Calculated properties

Q: What does r2SCAN+rVV10 give for MgMnGa₄Se₈ (space group No. 81)?
A: The electrons per atom (filled shells, Mn 3d) is 5.3, the band centre from the valence band top (filled shells, Mn 3d) is -2.51 eV, the electrons per atom (filled shells, Ga 4s) is 1.0, the band centre from the valence band top (filled shells, Ga 4s) is -7.07 eV, the electrons per atom (filled shells, Ga 4p) is 1.7 and the electrons per atom (filled shells, Se 4p) is 4.6.

Q: What does r2SCAN give for La₁₀Ge₃Bi₃ (space group No. 189)?
A: The electrons per atom (filled shells, Ge 4p) is 3.0, the band centre from the Fermi level (filled shells, Ge 4p) is -1.49 eV, the electrons per atom (filled shells, Bi 6s) is 1.5, the band centre from the Fermi level (filled shells, Bi 6s) is -10.93 eV, the electrons per atom (filled shells, Bi 6p) is 3.5 and the band centre from the Fermi level (filled shells, Bi 6p) is -2.56 eV.

Q: What does r2SCAN give for TiVCAs (space group No. 164)?
A: The electrons per atom (filled shells, As 4s) is 1.6, the band centre from the Fermi level (filled shells, As 4s) is -11.70 eV, the electrons per atom (filled shells, As 4p) is 3.7 and the band centre from the Fermi level (filled shells, As 4p) is -3.90 eV.

Q: What does r2SCAN give for TiCoNiSi (space group No. 216)?
A: The electrons per atom (filled shells, Si 3p) is 3.3 and the band centre from the Fermi level (filled shells, Si 3p) is -4.78 eV.

Q: What does r2SCAN give for NdPdGe2 (space group Cmcm)?
A: The electrons per atom (filled shells, Ge 4p) is 2.8 and the band centre from the Fermi level (filled shells, Ge 4p) is -3.24 eV.

Q: What does r2SCAN give for ZrPt₆In (space group No. 123)?
A: The electrons per atom (filled shells, Zr 4d) is 2.9, the band centre from the Fermi level (filled shells, Zr 4d) is -3.72 eV, the electrons per atom (filled shells, Pt 5d) is 9.0, the band centre from the Fermi level (filled shells, Pt 5d) is -3.38 eV, the electrons per atom (filled shells, In 5s) is 1.2 and the band centre from the Fermi level (filled shells, In 5s) is -6.35 eV.

Q: What does r2SCAN+rVV10 give for N₂H₄·H₂O (space group No. 152)?
A: The electrons per atom (filled shells, O 2p) is 5.1, the band centre from the valence band top (filled shells, O 2p) is -3.36 eV, the electrons per atom (filled shells, N 2p) is 3.8, the band centre from the valence band top (filled shells, N 2p) is -4.27 eV, the electrons per atom (filled shells, H 1s) is 0.4 and the band centre from the valence band top (filled shells, H 1s) is -6.17 eV.

Q: What does r2SCAN give for Au₄GaSn (space group No. 36)?
A: The electrons per atom (filled shells, Sn 5s) is 1.7, the band centre from the Fermi level (filled shells, Sn 5s) is -6.97 eV, the electrons per atom (filled shells, Sn 5p) is 2.6 and the band centre from the Fermi level (filled shells, Sn 5p) is -3.76 eV.